Computed values

Calculations on a surface Co atom (bonded to H and 9 Co; level with the adsorbate-free surface's top heavy atom; one of 2 alike) beside reacted SiH(NMe2)3 (split into C6H18N3Si (on Co) and H (on Co)) on adsorbate-free Co(0001) (surface concentration Γ = 1.19 nm⁻²) with PBEsol ΔSCF on r2SCAN+rVV10 geometries (remark: its lab check passed, but had no case like this; its calibration, in a metal, may not carry over; other products may be lower; about the mean of a spin-split line) yield a core-level Co 2p3/2 binding energy (from the Fermi level, calibrated to one measured line) of 778.18 eV.